NbTi2TeSe5 (space group Cm) / r2SCAN+SOC (remark: doubtful: it includes the strain energy of another functional's geometry) / E_form -1.09 eV/atom
hexagonal AuC2SiV4 (space group #187) / rMS-RPBEl (remark: doubtful: it includes the strain energy of another functional's geometry) / E_form -0.48 eV/atom
monoclinic Co2GeMoSi2Ti3 (space group #6) / HSE06 hybrid DFT (remark: doubtful: it includes the strain energy of another functional's geometry) / E_form -0.61 eV/atom
monoclinic BaN3W (space group #12) / DFT (PBEsol) / E_form -0.73 eV/atom
monoclinic AsGa3P2 (space group #12) / DFT-LDA (remark: doubtful: it includes the strain energy of another functional's geometry) / E_form -0.23 eV/atom
tetragonal Bi3La4Te (space group #139) / r2SCAN+SOC (remark: doubtful: it includes the strain energy of another functional's geometry) / E_form -1.45 eV/atom
hexagonal NiYZn4 (space group #187) / HSE06 hybrid DFT / E_form -0.36 eV/atom
hexagonal In5NiY3 (space group #189) / vdW-DF-cx (remark: doubtful: it includes the strain energy of another functional's geometry) / E_form -0.52 eV/atom
hexagonal CoNi3 (space group #194) / r2SCAN meta-GGA / E_form 0.02 eV/atom
tetragonal BaGe2NiSn (space group #107) / r2SCAN meta-GGA / E_form -0.43 eV/atom
cubic Au4InSb (space group #216) / PET-MAD-S 1.6 (machine-learned potential) / E_form 0.06 eV/atom
orthorhombic CoTa (space group #63) / PET-OMat-S (machine-learned potential) / E_form -0.17 eV/atom
monoclinic Ag3Co5Ni4 (space group #8) / BEEF-vdW (remark: doubtful: it includes the strain energy of another functional's geometry) / E_form 0.26 eV/atom
orthorhombic AlScSe3 (space group #36) / rev-vdW-DF2 / E_form -1.23 eV/atom
Cd3HgO4 (space group Pmn21) / HSE06 hybrid DFT (remark: doubtful: it includes the strain energy of another functional's geometry) / E_form -0.81 eV/atom
Mg2Cd2HgSeTe4 (space group C2) / DFT-LDA (remark: doubtful: it includes the strain energy of another functional's geometry) / E_form -0.54 eV/atom
tetragonal Br12Cs4Pb3Sn (space group #87) / DFT (PBEsol) / E_form -1.40 eV/atom
Ti2Ge (space group P63/mmc) / PET-MAD-S 1.6 (machine-learned potential) / E_form -0.63 eV/atom
tetragonal La5NS4 (space group #139) / WC (remark: doubtful: it includes the strain energy of another functional's geometry) / E_form -2.11 eV/atom
La4Y4SnGe3O2 (space group Amm2) / r2SCAN meta-GGA / E_form -1.60 eV/atom
orthorhombic As2Eu2Ge (space group #36) / DFT (PBEsol) / E_form -0.92 eV/atom
monoclinic MoReS4 (space group #8) / r2SCAN+D3(BJ) / E_form -0.79 eV/atom
orthorhombic CuHf6Zn5 (space group #71) / r2SCAN meta-GGA / E_form -0.20 eV/atom
CsRbMgCrH6 (space group P3m1) / LAK / E_form -0.27 eV/atom
tetragonal NiRu4Zr5 (space group #123) / DFT-LDA (remark: doubtful: it includes the strain energy of another functional's geometry) / E_form -0.57 eV/atom
monoclinic Fr2I5Tl3 (space group #12) / r2SCAN meta-GGA / E_form -1.24 eV/atom
triclinic ordered Ta1.5Nb1.5B4 (space group #2) / RPA@r2SCAN / E_form -0.81 eV/atom
CuAu5Ag2In6Sn2 (space group Fmm2) / PET-MAD-S 1.6 (machine-learned potential) / E_form -0.09 eV/atom
Hf6CoPd2 (space group Amm2) / r2SCAN meta-GGA / E_form -0.33 eV/atom
monoclinic As2Au4Ba (space group #12) / HSE06 hybrid DFT (remark: doubtful: it includes the strain energy of another functional's geometry) / E_form -0.33 eV/atom
trigonal Ga6S3Se2Te (space group #156) / r2SCAN+D3(BJ) / E_form -0.66 eV/atom
monoclinic I4MgV (space group #10), sheet, 1 monolayer / MS1 (remark: doubtful: it includes the strain energy of another functional's geometry) / E_form -1.06 eV/atom